Relaxed structures from a DFT study of interstitial H near the interface of SiO2 on GaN(1-100)

They can include metastable forms and reference structures, such as a clean host or a free molecule. Learned potentials proposed many of the starting structures, and made any amorphous part.

A periodic cell (Ga80H5N80O70Si35, net moment 1 μB), relaxed in r2SCAN:
270
Lattice="12.7344 0 0 0 10.3688 0 -0.7418 0.9081 25.2844" pbc="T T T"
N 10.896 4.709 0.413
Ga 10.907 2.736 0.593
N 4.574 4.843 0.628
Ga 1.393 8.046 0.608
N 10.853 9.895 0.646
N 1.461 10.036 0.605
Ga 1.406 2.799 0.688
N 7.715 4.614 0.696
N 1.397 4.752 0.669
Ga 10.934 7.941 0.651
Ga 7.741 8.02 0.695
Ga 4.594 2.886 0.804
Ga 4.552 8.064 0.806
N 4.625 10.018 0.833
Ga 7.734 2.703 0.946
N 7.701 9.989 0.907
Ga 12.52 0.242 1.499
Ga 9.34 5.367 1.544
Ga 12.483 5.428 1.47
N 12.512 2.192 1.575
Ga 2.97 5.484 1.595
N 9.345 7.315 1.627
N 12.549 7.38 1.589
Ga 9.35 0.215 1.726
Ga 2.987 0.285 1.695
N 2.983 2.236 1.686
N 9.408 2.16 1.726
Ga 6.172 5.429 1.652
N 2.921 7.425 1.675
N 6.162 7.373 1.686
Ga 6.15 0.27 1.841
N 6.114 2.21 1.835
N 12.505 4.789 3.349
Ga 12.511 2.827 3.415
N 2.972 4.813 3.435
N 9.349 4.777 3.418
Ga 12.532 8.01 3.425
N 12.528 9.974 3.377
Ga 9.373 2.825 3.521
Ga 2.967 2.858 3.505
N 6.154 4.805 3.494
Ga 2.942 8.028 3.504
Ga 6.16 8.002 3.524
Ga 9.352 7.974 3.466
N 9.353 9.931 3.527
N 2.966 9.985 3.502
Ga 6.15 2.856 3.609
N 6.15 9.951 3.614
Ga 1.352 5.432 4.34
Ga 10.946 5.422 4.346
Ga 10.964 0.226 4.383
Ga 1.352 0.253 4.373
N 1.357 2.208 4.38
N 7.777 2.19 4.448
N 10.963 2.183 4.412
Ga 4.548 5.446 4.402
Ga 7.77 5.425 4.391
N 1.356 7.383 4.414
N 4.54 7.391 4.426
N 7.764 7.369 4.422
N 10.958 7.372 4.39
Ga 7.771 0.231 4.456
Ga 4.54 0.251 4.46
N 4.537 2.205 4.459
Ga 1.362 2.838 6.219
Ga 10.941 2.832 6.238
N 1.363 4.794 6.192
N 4.559 4.798 6.24
N 7.762 4.788 6.232
N 10.937 4.788 6.199
Ga 10.956 8.011 6.234
N 1.367 9.976 6.214
N 10.951 9.965 6.225
Ga 4.552 2.845 6.275
Ga 7.767 2.834 6.272
Ga 1.37 8.021 6.251
Ga 4.546 8.021 6.268
Ga 7.759 8.012 6.26
N 4.545 9.971 6.276
N 7.759 9.964 6.279
N 2.949 2.198 7.147
Ga 2.95 5.435 7.139
Ga 12.518 5.429 7.147
N 6.162 2.198 7.165
N 9.357 2.194 7.184
N 12.519 2.194 7.157
Ga 6.165 5.43 7.152
Ga 9.357 5.423 7.154
N -0.2 7.381 7.205
N 2.952 7.387 7.203
N 6.148 7.38 7.169
N 9.366 7.375 7.158
Ga -0.207 10.607 7.16
Ga 2.946 10.612 7.164
Ga 6.15 10.61 7.164
Ga 9.364 10.607 7.16
Ga -0.225 2.837 8.983
Ga 2.958 2.839 8.969
Ga 6.165 2.842 8.994
Ga 9.343 2.836 9.023
N -0.221 4.794 8.991
N 2.953 4.797 8.972
N 6.17 4.795 8.993
N 9.353 4.786 8.997
Ga 6.142 8.018 9.008
Ga 9.37 8.018 8.989
N -0.206 9.967 8.992
N 2.954 9.972 8.993
N 6.144 9.968 8.986
N 9.353 9.973 8.992
Ga -0.181 8.018 9.058
Ga 2.954 8.027 9.059
N 1.368 2.179 9.862
N 4.564 2.187 9.865
N 10.933 2.201 9.944
Ga 4.557 5.442 9.876
Ga 7.768 5.408 9.936
Ga 1.368 5.457 9.91
N 7.764 7.36 9.861
Ga 1.377 10.583 9.939
Ga 4.549 10.595 9.909
Ga 7.737 10.626 9.876
Ga 10.945 10.611 9.912
N 7.741 2.213 9.953
Ga 10.93 5.414 9.951
N 4.548 7.392 9.981
N 10.952 7.368 9.952
N 1.399 7.401 10.082
Ga 1.375 2.872 11.639
Ga 7.772 8.035 11.646
Ga 4.55 2.848 11.663
N 1.359 4.835 11.72
N 4.56 4.805 11.68
N 4.529 9.961 11.73
N 7.721 9.98 11.675
N 10.946 9.955 11.728
Ga 7.713 2.836 11.815
Ga 10.94 2.85 11.781
N 7.786 4.778 11.798
N 10.907 4.798 11.803
Ga 4.572 8.026 11.847
Ga 10.956 8.006 11.775
N 1.383 9.935 11.762
Ga 1.409 8.015 12.018
N 2.949 2.229 12.521
N -0.165 2.149 12.615
N 9.336 2.15 12.647
N 6.248 7.335 12.612
Ga 9.324 10.585 12.597
N 6.088 2.142 12.719
Ga 2.982 5.416 12.657
Ga 6.146 5.379 12.654
N 9.32 7.423 12.652
Ga -0.205 10.549 12.697
Ga 6.132 10.547 12.667
Ga 2.958 10.617 12.722
Ga -0.216 5.371 12.754
Ga 9.343 5.441 12.811
N -0.245 7.325 12.912
N 3.098 7.372 13.11
H 9.364 2.424 13.631
Si 0.035 2.762 14.247
Si 2.894 2.865 14.165
O 5.993 4.41 14.185
O 2.886 4.453 14.16
O 6.093 9.539 14.192
O 9.16 9.777 14.195
H 2.881 10.284 14.198
Si 5.757 2.837 14.326
O -0.189 4.344 14.259
Si 6.371 7.966 14.259
Si 9.216 8.181 14.26
O -0.229 9.619 14.274
Si 12.148 8.079 14.518
O 9.482 5.035 14.586
O 1.507 2.301 14.784
O 4.273 2.355 14.822
Si 3.63 7.486 14.891
O 7.828 7.598 14.895
O 10.604 7.755 14.947
O 5.207 7.079 14.951
O 11.648 1.927 15.058
O 6.678 2.143 15.423
O 3.685 8.924 15.685
O 0.165 7.387 15.762
O 2.843 6.457 15.852
Si 9.371 4.716 16.16
O 7.911 4.132 16.496
Si 11.379 2.301 16.604
O 10.399 3.554 16.614
Si 7.285 2.696 16.809
O 8.27 1.476 17.121
O 9.611 5.889 17.245
O 0.054 2.723 17.26
Si 3.898 9.178 17.29
O 10.794 1.043 17.429
Si 0.095 7.604 17.38
Si 2.781 6.431 17.485
O 0.4 9.184 17.57
O 2.798 10.311 17.661
O 1.241 6.605 17.947
O 3.63 7.724 17.972
O 5.292 9.644 18
O 6.318 2.946 18.06
Si 9.367 1.081 18.197
O 3.416 5.111 18.16
O 11.475 7.313 18.191
Si 1.437 10.003 18.486
Si 10.117 6.551 18.624
Si 0.434 2.517 18.816
O 9.033 10.028 18.803
O 0.816 0.979 19.083
O 1.639 3.483 19.141
O 8.933 7.516 19.145
O 9.396 2.243 19.328
O 4.153 2.808 19.334
Si 3.11 4.03 19.337
Si 5.739 2.567 19.508
Si 5.629 9.857 19.601
O 11.934 2.949 19.744
O 1.824 9.009 19.675
O 6.044 1.029 19.85
Si 8.553 8.908 19.845
O 10.44 5.608 19.928
O 6.938 8.99 20.05
Si 10.587 2.399 20.422
O 4.307 9.56 20.514
O 6.373 3.448 20.719
O 3.171 4.661 20.814
Si 2.909 8.774 20.828
O 3.294 7.226 20.89
O 10.893 0.915 20.95
O 8.168 5.341 21.153
O 5.491 5.862 21.225
O 9.422 9.102 21.218
Si 9.769 5.088 21.32
O 10.087 3.503 21.483
Si 6.69 4.807 21.533
Si 3.89 5.898 21.522
O 12.06 8.99 21.775
Si 10.715 9.915 21.792
H 3.936 2.026 21.859
O 2.065 9.149 22.145
O 10.355 5.773 22.703
Si 0.585 9.293 22.79
O 3.485 5.809 23.1
O 0.317 10.881 23.113
O 6.694 4.68 23.158
O 10.533 10.432 23.307
O 8.215 11.051 23.826
O 2.627 0.879 23.863
O 8.272 6.603 23.938
O 5.432 11.071 23.897
Si 9.879 6.471 24.098
O 5.633 6.825 24.13
Si 6.899 5.853 24.247
O 0.55 8.433 24.156
Si 9.749 1.042 24.286
Si 1.093 1.29 24.267
O 10.096 2.607 24.363
O 0.79 2.856 24.368
Si 4.04 6.632 24.365
O 10.437 7.934 24.366
Si 6.865 1.176 24.549
Si 4.033 1.305 24.502
O 4.073 2.901 24.546
O 3.479 8.113 24.519
H 7.052 8.731 24.472
O 6.953 2.75 24.665
H 0.688 5.998 24.987

A periodic cell (Ga80H5N80O70Si35, net moment 1 μB), relaxed in r2SCAN:
270
Lattice="12.7344 0 0 0 10.3688 0 -0.7418 0.9081 25.2844" pbc="T T T"
N 10.898 4.71 0.392
Ga 10.915 2.739 0.583
N 4.582 4.851 0.633
Ga 1.399 8.043 0.629
N 10.859 9.893 0.632
N 1.484 10.037 0.585
Ga 1.42 2.808 0.706
N 7.716 4.62 0.682
N 1.405 4.755 0.664
Ga 10.933 7.937 0.653
Ga 7.747 8.021 0.689
Ga 4.597 2.889 0.805
Ga 4.559 8.053 0.814
N 4.624 10.014 0.814
Ga 7.741 2.707 0.936
N 7.705 9.995 0.886
Ga 12.519 0.244 1.507
Ga 9.345 5.366 1.547
Ga 12.484 5.423 1.473
N 12.522 2.191 1.558
Ga 2.971 5.478 1.612
N 9.346 7.316 1.615
N 12.557 7.382 1.574
Ga 9.354 0.216 1.725
Ga 2.999 0.295 1.716
N 2.993 2.24 1.692
N 9.413 2.16 1.706
Ga 6.182 5.429 1.667
N 2.927 7.424 1.665
N 6.168 7.375 1.675
Ga 6.16 0.272 1.84
N 6.117 2.211 1.817
N 12.508 4.786 3.34
Ga 12.515 2.825 3.417
N 2.975 4.812 3.437
N 9.351 4.773 3.409
Ga 12.534 8.007 3.429
N 12.534 9.971 3.365
Ga 9.376 2.822 3.517
Ga 2.972 2.858 3.52
N 6.157 4.801 3.493
Ga 2.946 8.024 3.512
Ga 6.164 8 3.528
Ga 9.354 7.971 3.467
N 9.355 9.929 3.517
N 2.971 9.98 3.5
Ga 6.153 2.852 3.607
N 6.152 9.949 3.602
Ga 1.352 5.428 4.347
Ga 10.948 5.417 4.347
Ga 1.354 0.25 4.379
Ga 10.966 0.222 4.383
N 1.359 2.204 4.376
N 7.779 2.185 4.438
N 10.965 2.179 4.402
Ga 4.552 5.443 4.41
Ga 7.774 5.42 4.396
N 1.358 7.38 4.409
N 4.545 7.388 4.42
N 7.767 7.365 4.416
N 10.96 7.368 4.381
Ga 4.546 0.248 4.467
Ga 7.775 0.228 4.457
N 4.544 2.201 4.457
Ga 1.361 2.835 6.223
Ga 10.941 2.828 6.236
N 1.363 4.789 6.193
N 4.559 4.794 6.241
N 7.762 4.783 6.232
N 10.937 4.783 6.196
Ga 10.956 8.006 6.235
N 1.368 9.971 6.213
N 10.951 9.96 6.22
Ga 4.555 2.841 6.279
Ga 7.768 2.83 6.27
Ga 1.37 8.016 6.255
Ga 4.547 8.016 6.272
Ga 7.759 8.008 6.262
N 4.547 9.966 6.276
N 7.759 9.959 6.275
N 2.95 2.193 7.145
Ga 2.95 5.432 7.142
Ga 12.516 5.425 7.149
N 6.165 2.193 7.165
N 9.357 2.19 7.181
N 12.518 2.189 7.155
Ga 6.165 5.426 7.155
Ga 9.358 5.419 7.155
N -0.2 7.376 7.203
N 2.953 7.383 7.203
N 6.149 7.376 7.17
N 9.366 7.37 7.157
Ga -0.208 10.603 7.16
Ga 2.947 10.608 7.166
Ga 6.152 10.606 7.167
Ga 9.364 10.603 7.16
Ga -0.228 2.834 8.982
Ga 2.956 2.836 8.967
Ga 6.164 2.84 8.994
Ga 9.341 2.833 9.021
N -0.224 4.79 8.994
N 2.95 4.793 8.976
N 6.166 4.793 8.996
N 9.35 4.782 8.999
Ga 6.14 8.015 9.01
Ga 9.367 8.015 8.989
N -0.209 9.963 8.994
N 2.953 9.969 8.995
N 6.143 9.965 8.99
N 9.35 9.97 8.993
Ga -0.183 8.015 9.058
Ga 2.952 8.024 9.062
N 1.366 2.175 9.862
N 4.561 2.184 9.866
N 10.93 2.198 9.945
Ga 4.553 5.442 9.877
Ga 7.765 5.407 9.934
Ga 1.365 5.455 9.91
N 7.762 7.359 9.868
Ga 1.375 10.58 9.938
Ga 4.547 10.594 9.91
Ga 7.736 10.624 9.879
Ga 10.942 10.608 9.912
N 7.739 2.21 9.956
Ga 10.927 5.412 9.951
N 4.547 7.392 9.989
N 10.949 7.365 9.955
N 1.397 7.399 10.086
Ga 1.371 2.872 11.635
Ga 4.544 2.851 11.659
N 1.353 4.835 11.725
N 4.554 4.808 11.685
Ga 7.767 8.036 11.651
N 4.526 9.963 11.736
N 7.716 9.981 11.684
N 10.943 9.954 11.732
Ga 7.709 2.837 11.811
Ga 10.934 2.849 11.777
N 7.779 4.78 11.8
N 10.9 4.797 11.808
Ga 10.95 8.006 11.773
N 1.381 9.936 11.768
Ga 4.568 8.028 11.852
Ga 1.405 8.014 12.015
N 2.944 2.234 12.528
N -0.168 2.149 12.618
N 9.331 2.151 12.649
N 6.243 7.341 12.63
Ga 9.32 10.587 12.598
N 6.08 2.148 12.721
Ga 2.976 5.419 12.658
Ga 6.141 5.384 12.652
N 9.316 7.424 12.662
Ga -0.209 10.547 12.697
Ga 2.955 10.62 12.722
Ga 6.128 10.553 12.67
Ga -0.221 5.37 12.753
Ga 9.335 5.442 12.803
N -0.25 7.324 12.918
N 3.099 7.375 13.136
H 9.357 2.431 13.632
Si 0.031 2.766 14.242
Si 2.887 2.874 14.166
O 5.979 4.424 14.193
O 2.873 4.462 14.168
O 6.087 9.553 14.206
O 9.169 9.781 14.203
H 2.884 10.295 14.201
Si 5.745 2.849 14.316
O -0.205 4.346 14.267
Si 6.37 7.98 14.27
Si 9.217 8.184 14.265
O -0.234 9.621 14.284
Si 12.143 8.079 14.513
O 9.438 5.021 14.586
O 1.501 2.311 14.796
O 4.266 2.368 14.832
Si 3.625 7.489 14.896
O 7.827 7.613 14.91
O 5.207 7.113 14.99
O 10.602 7.752 14.96
O 11.645 1.925 15.056
O 6.675 2.161 15.413
O 3.638 8.924 15.719
O 0.168 7.393 15.765
O 2.858 6.457 15.881
Si 9.343 4.713 16.154
O 7.887 4.145 16.546
Si 11.351 2.298 16.59
O 10.366 3.543 16.609
Si 7.237 2.713 16.812
O 8.189 1.476 17.167
O 9.61 5.89 17.231
O 0.014 2.711 17.281
Si 3.876 9.174 17.307
O 10.748 1.04 17.407
Si 0.087 7.593 17.376
Si 2.775 6.43 17.501
O 0.397 9.171 17.6
O 2.792 10.302 17.747
O 6.221 2.967 18.033
O 1.232 6.601 17.962
O 3.6 7.735 18.033
O 5.286 9.647 17.987
Si 9.335 1.102 18.191
O 3.41 5.114 18.189
O 11.469 7.315 18.194
Si 1.404 10.002 18.521
Si 10.105 6.553 18.605
Si 0.4 2.515 18.83
O 9.03 10.054 18.83
O 0.773 0.972 19.118
O 1.627 3.462 19.135
O 8.92 7.527 19.116
O 9.381 2.281 19.305
Si 3.076 4.045 19.365
Si 5.723 2.599 19.511
O 4.13 2.836 19.451
Si 5.654 9.889 19.566
O 6.047 1.055 19.835
O 11.923 2.962 19.78
Si 8.544 8.907 19.83
O 1.764 9.024 19.761
O 10.419 5.621 19.918
O 6.929 8.999 20.039
Si 10.547 2.435 20.418
O 4.321 9.595 20.496
O 6.399 3.469 20.705
O 3.06 4.732 20.822
Si 2.954 8.807 20.786
O 10.828 0.941 20.946
O 8.14 5.403 21.14
O 3.242 7.286 21.063
O 5.434 5.85 21.21
O 9.402 9.082 21.215
Si 9.738 5.122 21.312
O 10.03 3.531 21.476
Si 6.675 4.834 21.525
Si 3.85 5.893 21.572
O 12.053 9.043 21.722
Si 10.66 9.941 21.771
O 2.12 9.387 22.168
O 10.348 5.799 22.683
Si 0.466 9.361 22.81
H 2.571 10.056 22.81
O 6.685 4.702 23.143
O 3.475 5.771 23.145
O 0.32 10.949 23.105
O 10.545 10.422 23.3
O 8.227 11.069 23.803
O 2.662 11.187 23.786
O 8.271 6.618 23.921
O 5.438 11.082 23.865
Si 9.878 6.479 24.094
O 5.628 6.836 24.109
O 0.579 8.475 24.119
Si 6.9 5.869 24.245
Si 9.76 1.044 24.286
Si 1.114 1.311 24.291
O 10.124 2.604 24.343
O 10.451 7.941 24.35
O 0.887 2.877 24.369
Si 4.044 6.632 24.385
Si 6.875 1.183 24.537
Si 4.057 1.298 24.513
O 4.005 2.886 24.53
O 3.48 8.126 24.492
H 7.045 8.746 24.461
O 6.927 2.759 24.644
H 0.701 5.986 24.978

A periodic cell (Ga80H5N80O70Si35, net moment 1 μB), relaxed in r2SCAN:
270
Lattice="12.7344 0 0 0 10.3688 0 -0.7418 0.9081 25.2844" pbc="T T T"
N 10.902 4.707 0.393
Ga 10.918 2.738 0.584
N 4.585 4.847 0.629
Ga 1.398 8.031 0.612
N 10.863 9.891 0.637
N 1.486 10.037 0.581
Ga 1.421 2.814 0.715
N 7.721 4.616 0.681
N 1.407 4.757 0.664
Ga 10.938 7.934 0.651
Ga 7.752 8.015 0.687
Ga 4.598 2.89 0.803
Ga 4.562 8.039 0.815
N 4.62 10.007 0.795
Ga 7.744 2.706 0.935
N 7.708 9.99 0.883
Ga 12.514 0.241 1.517
Ga 9.349 5.363 1.546
Ga 12.485 5.423 1.474
N 12.525 2.188 1.56
Ga 2.975 5.477 1.61
N 9.349 7.313 1.614
N 12.56 7.381 1.574
Ga 9.357 0.212 1.726
Ga 3.001 0.296 1.713
N 2.996 2.239 1.691
N 9.415 2.156 1.704
Ga 6.186 5.425 1.663
N 2.927 7.424 1.663
N 6.173 7.372 1.675
Ga 6.163 0.267 1.837
N 6.115 2.206 1.811
N 12.512 4.784 3.34
Ga 12.517 2.824 3.421
N 2.978 4.81 3.435
N 9.354 4.77 3.408
Ga 12.538 8.003 3.429
N 12.537 9.967 3.369
Ga 9.379 2.819 3.516
Ga 2.975 2.857 3.522
N 6.16 4.797 3.49
Ga 2.948 8.021 3.51
Ga 6.167 7.995 3.528
Ga 9.357 7.967 3.466
N 9.357 9.925 3.517
N 2.974 9.978 3.493
Ga 6.155 2.849 3.604
N 6.152 9.946 3.596
Ga 1.355 5.426 4.348
Ga 10.951 5.415 4.348
Ga 1.358 0.248 4.38
Ga 10.967 0.219 4.386
N 1.363 2.202 4.377
N 7.78 2.182 4.434
N 10.967 2.175 4.401
Ga 4.556 5.44 4.409
Ga 7.777 5.417 4.395
N 1.362 7.378 4.409
N 4.548 7.385 4.419
N 7.77 7.362 4.415
N 10.963 7.365 4.381
Ga 4.548 0.245 4.465
Ga 7.776 0.224 4.456
N 4.547 2.198 4.455
Ga 1.365 2.832 6.224
Ga 10.944 2.825 6.237
N 1.367 4.787 6.193
N 4.563 4.791 6.24
N 7.766 4.78 6.231
N 10.94 4.78 6.196
Ga 10.959 8.003 6.235
N 1.372 9.968 6.213
N 10.954 9.957 6.221
Ga 4.559 2.839 6.279
Ga 7.771 2.827 6.269
Ga 1.374 8.013 6.256
Ga 4.55 8.013 6.272
Ga 7.763 8.004 6.262
N 4.55 9.963 6.273
N 7.761 9.956 6.273
N 2.954 2.19 7.145
Ga 2.953 5.429 7.143
N 6.168 2.19 7.164
N 9.36 2.186 7.18
N 12.521 2.186 7.155
Ga 6.169 5.423 7.156
Ga 9.361 5.415 7.155
Ga 12.52 5.422 7.151
N -0.197 7.373 7.203
N 2.957 7.381 7.203
N 6.152 7.373 7.169
N 9.369 7.367 7.157
Ga -0.204 10.6 7.161
Ga 2.951 10.605 7.167
Ga 6.155 10.603 7.167
Ga 9.366 10.6 7.16
Ga -0.224 2.831 8.984
Ga 2.96 2.833 8.969
Ga 6.168 2.837 8.995
Ga 9.344 2.829 9.021
N -0.221 4.787 8.994
N 2.954 4.79 8.976
N 6.171 4.789 8.995
N 9.354 4.779 8.999
Ga 6.144 8.012 9.01
Ga 9.372 8.011 8.99
N -0.205 9.96 8.994
N 2.956 9.965 8.995
N 6.146 9.961 8.989
N 9.354 9.966 8.992
Ga -0.179 8.011 9.059
Ga 2.956 8.02 9.062
N 1.37 2.172 9.863
N 4.566 2.181 9.866
N 10.934 2.195 9.945
Ga 4.557 5.438 9.878
Ga 7.769 5.403 9.936
Ga 1.369 5.452 9.912
N 7.765 7.355 9.867
Ga 1.379 10.577 9.94
Ga 4.551 10.59 9.911
Ga 7.739 10.62 9.879
Ga 10.946 10.605 9.912
N 7.743 2.207 9.955
Ga 10.93 5.408 9.953
N 4.551 7.388 9.988
N 10.953 7.362 9.955
N 1.401 7.396 10.086
Ga 1.375 2.868 11.637
Ga 4.548 2.846 11.661
N 1.358 4.831 11.725
N 4.559 4.804 11.685
Ga 7.771 8.032 11.651
N 4.53 9.959 11.735
N 7.72 9.977 11.682
N 10.947 9.951 11.732
Ga 7.713 2.833 11.813
Ga 10.939 2.846 11.779
N 7.784 4.776 11.801
N 10.905 4.794 11.809
Ga 10.955 8.002 11.774
N 1.384 9.932 11.768
Ga 4.572 8.024 11.851
Ga 1.41 8.011 12.017
N 2.948 2.229 12.528
N -0.164 2.146 12.619
N 9.335 2.147 12.649
N 6.248 7.336 12.627
Ga 9.324 10.582 12.598
N 6.085 2.143 12.722
Ga 2.981 5.416 12.659
Ga 6.145 5.379 12.653
N 9.32 7.42 12.661
Ga -0.205 10.544 12.697
Ga 6.132 10.548 12.67
Ga 2.959 10.615 12.723
Ga -0.217 5.367 12.755
Ga 9.339 5.438 12.808
N -0.245 7.321 12.918
N 3.102 7.372 13.131
H 9.362 2.426 13.632
Si 0.035 2.762 14.245
Si 2.891 2.867 14.167
O 5.985 4.418 14.192
O 2.879 4.455 14.167
O 6.091 9.546 14.203
O 9.171 9.777 14.202
H 2.888 10.287 14.202
Si 5.752 2.844 14.319
O -0.198 4.343 14.267
Si 6.374 7.973 14.268
Si 9.22 8.18 14.265
O -0.231 9.618 14.283
Si 12.147 8.076 14.516
O 9.445 5.017 14.589
O 1.505 2.305 14.796
O 4.271 2.361 14.831
Si 3.63 7.487 14.896
O 7.831 7.607 14.908
O 5.211 7.101 14.981
O 10.605 7.748 14.958
O 11.647 1.924 15.058
O 6.681 2.157 15.417
O 3.656 8.92 15.718
O 0.171 7.39 15.766
O 2.854 6.454 15.868
Si 9.351 4.709 16.16
O 7.896 4.138 16.548
Si 11.355 2.291 16.595
O 10.379 3.545 16.615
Si 7.239 2.709 16.819
O 8.185 1.47 17.181
O 9.609 5.89 17.235
O 0.021 2.692 17.286
Si 3.887 9.163 17.312
O 10.743 1.033 17.403
Si 0.094 7.589 17.379
Si 2.78 6.42 17.491
O 0.408 9.165 17.602
O 2.801 10.296 17.736
O 6.219 2.971 18.034
O 1.237 6.59 17.956
O 3.614 7.716 18.017
O 5.292 9.633 18.004
Si 9.337 1.097 18.199
O 3.413 5.096 18.166
O 11.473 7.311 18.193
Si 1.423 9.987 18.526
Si 10.109 6.554 18.609
Si 0.414 2.498 18.834
O 9.035 10.052 18.845
O 0.788 0.957 19.124
O 1.64 3.446 19.133
O 8.926 7.526 19.127
O 9.395 2.279 19.309
Si 3.082 4.048 19.361
Si 5.734 2.596 19.516
O 4.143 2.846 19.476
Si 5.649 9.884 19.586
O 1.797 9.002 19.747
O 6.06 1.053 19.831
O 11.938 2.95 19.786
Si 8.548 8.905 19.846
O 10.428 5.618 19.919
O 6.934 9 20.06
Si 10.561 2.427 20.423
O 4.318 9.621 20.516
O 6.425 3.456 20.711
O 3.051 4.763 20.803
Si 2.941 8.839 20.844
O 10.836 0.936 20.959
O 8.152 5.399 21.146
O 3.286 7.314 21.08
O 5.445 5.834 21.206
O 9.417 9.077 21.227
Si 9.75 5.117 21.312
O 10.046 3.527 21.479
Si 6.688 4.826 21.524
Si 3.859 5.907 21.563
O 12.073 9.038 21.724
Si 10.685 9.928 21.78
O 2.119 9.399 22.177
O 10.357 5.793 22.686
Si 0.537 9.345 22.773
H 2.606 10.403 23.034
O 6.695 4.699 23.146
O 3.49 5.759 23.141
O 0.329 10.942 23.097
O 10.56 10.416 23.309
O 2.675 11.2 23.738
O 8.241 11.074 23.803
O 8.277 6.619 23.924
O 5.454 11.075 23.852
Si 9.884 6.477 24.093
O 5.636 6.836 24.111
O 0.583 8.48 24.113
Si 6.907 5.868 24.242
Si 9.775 1.04 24.285
Si 1.051 1.317 24.299
O 10.141 2.6 24.346
O 0.893 2.885 24.37
Si 4.05 6.628 24.376
O 10.458 7.937 24.353
Si 6.891 1.179 24.536
Si 4.093 1.296 24.516
O 3.972 2.873 24.526
O 3.486 8.12 24.493
H 7.05 8.749 24.457
O 6.91 2.754 24.645
H 0.702 5.986 24.977
